Simulation summary

Ruddlesden–Popper LiLaTiO₄, (100) face, 9.4 Å film / r²SCAN / ionization energy: 5.16 eV
GaAl₅As₆ [Pmm2], neutral As vacancy (V_As) (site 1 of 4), 24-atom cell / GGA-PBEsol (remark: doubtful: the moment doesn't fit the electron count, so bands are partly filled on this k-mesh) / net spin moment of the cell: 0.735 μB / largest spin moment on one atom: 0.054 μB
MgZnO₂ [Pmn2₁] / CHGNet 0.3.0+D3(BJ) (machine-learned potential) / volume: 12.0 Å³/atom
B11 ZrAg, (001) face, 13.1 Å film / r²SCAN / mean distance to the nearest neighbour: 2.891 Å / distance between the film's outermost nuclei: 11.10 Å / shortest distance between two atoms: 2.866 Å
InBAlAs₃ [Imm2], neutral native Al interstitial (Alᵢ), 30-atom cell / r²SCAN / net spin moment of the cell: 1 μB / largest spin moment on one atom: 0.053 μB
GeSiO4 [P21], (001) surface, 21.4 Å film / PET-MAD-S 1.6 (machine-learned potential) / surface energy: 1.70 J/m2
lithium calcium orthosilicate [I4̄2m], (100) face, 12.6 Å film / HSE06@PBE (remark: doubtful: the cell may not be fully relaxed) / ionization energy: 8.16 eV
TaNb [Cmme] / GGA-PBE / volume: 18.2 Å³/atom
Ca6N2SbAs [Fm-3m] / GGA-PBE / energy of formation: -1.09 eV/atom
hafnium nickel stannide half-Heusler, (110) face, 4.3 Å film / r²SCAN / surface energy: 1.88 J/m2
pyrite-type gold diantimonide, Sb-site Si (Si_Sb), 1 in 16 / PBEsol+D3(BJ) / density of states within about 0.4 eV of the Fermi level: 0.403 states/eV per atom
HgZnSSe [R3m], Se-site Cl (Cl_Se), 25% Cl / GGA-PBE / lattice constant a: 4.180 Å
IrPtGe2 [Pmn21], (100) surface, 3.7 Å film / GGA-PBE / density of states within about 0.4 eV of the Fermi level: 0.646 states/eV per atom
Mg₈ZnCdO₁₀ [R3̄m] / SevenNet-l3i5 (machine-learned potential) / elastic constant C44: 72.09 GPa / highest zone-centre vibration of the computed cell: 611.0 cm⁻¹
TaC, (110) film, about 9 Å thick, with Hf for the outermost Ta / GGA-PBEsol / density of states within about 0.2 eV of the Fermi level: 0.376 states/eV per atom
PbSn₄Se₅ [I4/mmm] / LDA / volume: 25.9 Å³/atom
Hf₂ZrC₂N [C2/m] / PET-OMat-S (machine-learned potential) / bulk modulus: 238 GPa
orthorhombic antimony(III) selenide, two-dimensional (2D) nanosheet, 1 layer / optB88-vdW / electron affinity: 4.55 eV; vs expt.: Sb2Se3 (Pnma): electron affinity 4.15 eV
scandium(III) oxide [R3m], (112̄0) face, 10.2 Å film / HSE / theoretical band gap: 4.86 eV; vs expt.: bulk Sc2O3 (Ia-3): band gap 6.0 eV (approximate)
Mg₂ZnSi₃N₆ [Cm], (010) face, 13.8 Å film / HSE06@PBE / theoretical smallest direct gap: 2.510 eV
InGaSb₂ [Cm], Sb-site Se (Se_Sb) (next to 1 Ga and 3 In), under +2% of biaxial strain in the (11-20) plane ({110} on the underlying cubic axes), 1 in 18 / GGA-PBEsol / density of states within about 0.4 eV of the Fermi level: 0.116 states/eV per atom
Mg₄InSb [R3̄m], Sb-site Ga (Ga_Sb), 1 in 4 / PET-OMat-S (machine-learned potential) / substitution energy: 0.44 eV
SrCo₂As₂ [I4/mmm], (101) face, 11.1 Å film / optB88-vdW (remark: doubtful: it includes the strain energy of another functional's geometry) / surface energy: 1.21 J/m2
ZrAlC₂ [P4/mmm] / LDA / density of states within about 0.2 eV of the Fermi level: 0.568 states/eV per atom / mean Fermi velocity: 4.645 10⁵ m/s
Mg6AgIn [P4/mmm] / optB88-vdW / density of states within about 0.4 eV of the Fermi level: 0.407 states/eV per atom
MnP-type nickel monosilicide [Pnma], (001) face, 5.5 Å film / AM05 (remark: doubtful: it includes the strain energy of another functional's geometry) / surface energy: 2.25 J/m2
Sc3C2F [P-3m1], (11-20) surface, 5.0 Å film / GGA-PBEsol / electron affinity: 3.21 eV
fluorite calcium difluoride, F-site Se (Se_F), 1 in 16 / GGA-PBEsol / net spin moment of the cell: 1 μB / largest spin moment on one atom: 0.483 μB
NaAlSi, (100)-cut slab, about 8 Å thick, with Tl for the outermost Al / GGA-PBEsol / mean distance to the nearest neighbour: 2.725 Å / height between the outermost atoms: 6.857 Å / distance from a replaced site to the nearest atom of the rest of the film: 2.662 Å
Ni₃IrGe₂Si₂ [I4mm], neutral Si antisite on the Ge site (Si_Ge) (6-fold site), 32-atom cell / GGA-PBE / density of states within about 0.4 eV of the Fermi level: 0.244 states/eV per atom
PtSeTe [P3m1], (112̄0) face, 3.9 Å film / rev-vdW-DF2 / work function: 4.40 eV
Mg₂CdZn₃O₆ [P31m] / r2SCAN+D3(BJ)-ATM / mean electron mass: 0.25 m_e